Calculated properties

Compound	Symmetry	Functional	Remark	Result
Pb4 S4 Se1 Zn1	P1, No. 1	N12	doubtful	electron effective mass 0.27 m_e
Co1 Cu1 W1	I4mm, No. 107	PBEsol+DMFT	-	largest lasting moment of a d shell in the paramagnet 0.266 μB; largest instantaneous moment of a d shell 1.464 μB; mass enhancement of the quasiparticles 1.190